Computed values

Compound & Space group & Case & Functional & Result \\
\hline
Sc$_{2}$BiO$_{2}$ & I4/mmm, #139 & (101) surface plane, film thickness 3.5 Å & HSE12 & calculated band gap E$_{g}$ 0.00 eV \\
Au$_{2}$Zn$_{3}$Sn$_{2}$ & P6$_{3}$/mmc, #194 & In on the Sn site ($\mathrm{In_{Sn}}$), site fraction 1/12 & r2SCAN & substitutional energy -0.50 eV \\